Simulation summary

Formula	Case	Method	Remark	Result
dissociation of adsorbed SiICH2CHCH2 into adsorbed SiCH2CHCH2 and I on the Ni/Si-terminated NiSi(111) surface	-	rev-vdW-DF2	this method missed its lab check; the surface itself rearranges; the saddle has no imaginary mode on a rigid slab	forward activation barrier from the adsorbed reactant 0.02 eV
reaction Ru(EtCp)2* → Ru(EtCp)* + (EtCp)* on Ru(0001)	-	RPBE//rev-vdW-DF2	the path may rise further; only an estimate, as no saddle converged; the reactant is unbound in this method, so this means little	forward activation barrier from the adsorbed reactant 2.01 eV
surface reaction cyclo[C(CH2CH3)CH2CH2CHCHCH](ads) → cyclo[C(CH2CH3)CH2CHCHCHCH](ads) + H(ads) on Mo(110)	-	RPBE//rev-vdW-DF2	-	forward activation barrier from the adsorbed reactant 0.20 eV; TS energy vs. gas-phase reactant -0.44 eV
surface reaction TiBr2(ads) → TiBr(ads) + Br(ads) on C49-TiSi2(021) with Si termination (lattice parameters a < c < b)	-	r²SCAN+rVV10//rev-vdW-DF2	the same calculation in rev-vdW-DF2 missed its lab check	forward activation barrier from the adsorbed reactant 0.19 eV
the reaction RhO(EtCp)* → RhO* + (EtCp)* on Rh(111)	-	optB88-vdW//rev-vdW-DF2	the same calculation in rev-vdW-DF2 missed its lab check; DFT didn't follow the whole path	forward activation barrier from the adsorbed reactant 0.94 eV
the reaction SiClF* → SiF* + Cl* on Si-terminated PtSi(011) (axes b < a < c)	-	r²SCAN+rVV10//rev-vdW-DF2	the same calculation in rev-vdW-DF2 missed its lab check	forward activation barrier from the adsorbed reactant 0.50 eV
reaction Al(CH3)(Cp)* → Al(CH3)* + (Cp)* on Al/Sc-terminated Al3Sc(111)	-	RPBE//rev-vdW-DF2	-	forward activation barrier from the adsorbed reactant 0.03 eV
reaction Ti(HI)N* → TiN* + HI* on N/Ti-terminated TiN(100)	-	optB88-vdW//rev-vdW-DF2	the same calculation in rev-vdW-DF2 missed its lab check; the top lies below the separated reactants or products	forward activation barrier from the adsorbed reactant 0.33 eV
*CHOH → *HCO + *H over Pt(111)	-	RPBE//rev-vdW-DF2	-	forward activation barrier from the adsorbed reactant 0.27 eV
dissociation of adsorbed SiH4 into adsorbed SiH3 and H on the Co/Si-terminated CoSi(100) surface	-	r²SCAN+rVV10//rev-vdW-DF2	the same calculation in rev-vdW-DF2 missed its lab check; the saddle has no imaginary mode on a rigid slab; it probably has a faster way to split; the saddle is mainly another motion than the bond's breaking; the slab's lower magnetic state isn't used	forward activation barrier from the adsorbed reactant 0.17 eV; TS energy vs. gas-phase reactant -1.15 eV
CH2CCH* ⟶ CHCCH* + H* at the Si-terminated (011) facet of IrSi (lattice constants b < a < c)	-	rev-vdW-DF2	this method missed its lab check	forward activation barrier from the adsorbed reactant 1.21 eV
cleavage of hydrogen from surface-bound NH3, with NH2 and H both staying adsorbed, on tetragonal MoSi2(112) terminated by silicon	-	rev-vdW-DF2	this method missed its lab check	forward activation barrier from the adsorbed reactant 0.87 eV; TS energy vs. gas-phase reactant -0.08 eV
reaction Ni(tmeda)* → Ni(CH3N(CH3)CH2CHN(CH3)CH3)* + H* on Si-terminated NiSi2(111)	tmeda: tetramethylethylenediamine	rev-vdW-DF2	this method missed its lab check	forward activation barrier from the adsorbed reactant 1.40 eV
reaction AlH2(N(CH3)2)* → AlH(N(CH3)2)* + H* on Al-terminated γ-TiAl(110)	-	rev-vdW-DF2	this method missed its lab check; the saddle is mainly another motion than the bond's breaking	forward activation barrier from the adsorbed reactant 0.12 eV; TS energy vs. gas-phase reactant -2.15 eV
bond scission of adsorbed SiH2CH3 that gives CH3* and SiH2* on the Si-terminated (111) surface of CoSi2	-	optB88-vdW//rev-vdW-DF2	the same calculation in rev-vdW-DF2 missed its lab check	forward activation barrier from the adsorbed reactant 0.76 eV
the reaction P(CH3)3* → P(CH3)2* + CH3* on Cu(111)	-	r²SCAN+rVV10//rev-vdW-DF2	the same calculation in rev-vdW-DF2 missed its lab check	forward activation barrier from the adsorbed reactant 1.66 eV; TS energy vs. gas-phase reactant -0.11 eV
*CH2CO → *CH2C + *O over Ni(111)	-	rev-vdW-DF2	this method missed its lab check	forward activation barrier from the adsorbed reactant 1.03 eV; TS energy vs. gas-phase reactant -0.38 eV
the reaction Mo((CH3)3CNH)((CH3)3CN)(NH)* → Mo((CH3)3CNH2)((CH3)3CN)N* on Mo/N-terminated β-Mo2N(001)	-	optB88-vdW//rev-vdW-DF2	the same calculation in rev-vdW-DF2 missed its lab check	forward activation barrier from the adsorbed reactant 2.07 eV
dissociation of adsorbed CH3NC(CH3)NCH2 into adsorbed CH3NC(CH3)NCH and H on the Al/Rh-terminated RhAl(110) surface	-	RPBE//rev-vdW-DF2	-	forward activation barrier from the adsorbed reactant 0.74 eV; TS energy vs. gas-phase reactant -0.40 eV
the reaction Cu(dmap)2* → Cu(CH3N(CH3)CH2C(CH3)O)(dmap)* + H* on Al-terminated θ-CuAl2(001) precovered with 1.1 dmap per nm²	1.83 nm² cell, dmap: 1-dimethylamino-2-propoxide	r²SCAN+rVV10//rev-vdW-DF2	the same calculation in rev-vdW-DF2 missed its lab check on clean surfaces' barriers; the surface itself rearranges	forward activation barrier from the adsorbed reactant 1.59 eV; TS energy vs. gas-phase reactant -2.70 eV
reaction Al(N(CH3)2)2* → Al(N(CH3)2)* + N(CH3)2* on Al-terminated RuAl(100)	-	r²SCAN+rVV10//rev-vdW-DF2	the same calculation in rev-vdW-DF2 missed its lab check	forward activation barrier from the adsorbed reactant 1.16 eV
*HCN → *CH + *N over Co(0001)	-	RPBE//rev-vdW-DF2	-	forward activation barrier from the adsorbed reactant 1.31 eV; TS energy vs. gas-phase reactant 0.30 eV
decomposition of adsorbed Al(CH3CH(CH2)CH3)Cl to surface-bound Al(CH3CH(CH2)CH3) and an adsorbed chlorine atom on the Al/Ir-terminated (110) surface of IrAl	-	RPBE//rev-vdW-DF2	-	forward activation barrier from the adsorbed reactant 0.25 eV
the reaction CHCHCHCCHO* → CCHCHCCHO* + H* on Ir(111)	-	optB88-vdW//rev-vdW-DF2	the same calculation in rev-vdW-DF2 missed its lab check	forward activation barrier from the adsorbed reactant 0.61 eV
surface reaction SiH3SiH* → SiH3* + SiH* on the Si termination of TiSi(210) indexed with b < c < a	-	optB88-vdW//rev-vdW-DF2	the same calculation in rev-vdW-DF2 missed its lab check	forward activation barrier from the adsorbed reactant 0.43 eV
the reaction TaHBr4* → TaBr4* + H* on Al-terminated Al3Ta(110)	-	RPBE//rev-vdW-DF2	-	forward activation barrier from the adsorbed reactant 0.61 eV
the reaction Al(EtCp)Cl2* → AlCl2* + (EtCp)* on Al/Co-terminated CoAl(110)	-	r²SCAN+rVV10//rev-vdW-DF2	the same calculation in rev-vdW-DF2 missed its lab check; the energy of spin polarization is rev-vdW-DF2's; the program warned about an electronic state; the slab's lower magnetic state isn't used	forward activation barrier from the adsorbed reactant 0.69 eV; TS energy vs. gas-phase reactant -2.99 eV
reaction Ni(CH2CHCH2)(Cp)* → Ni(CH2CHCH)(Cp)* + H* on Al/Ni-terminated NiAl(110)	-	optB88-vdW//rev-vdW-DF2	the same calculation in rev-vdW-DF2 missed its lab check	forward activation barrier from the adsorbed reactant 1.06 eV; TS energy vs. gas-phase reactant 0.37 eV
Ta(CH3O)2(NH3)* + CH3O* formation from Ta(CH3O)3(NH3)* on the (10-11) plane of ε-TaN with a terminating N layer	-	optB88-vdW//rev-vdW-DF2	the same calculation in rev-vdW-DF2 missed its lab check	forward activation barrier from the adsorbed reactant 0.48 eV
cyclo[CH(SiI3)CHCHCHCH](ads) → C5H5(ads) + SiI3(ads) over Si-terminated Mo3Si (110)	-	RPBE//rev-vdW-DF2	-	forward activation barrier from the adsorbed reactant 0.94 eV; TS energy vs. gas-phase reactant 0.36 eV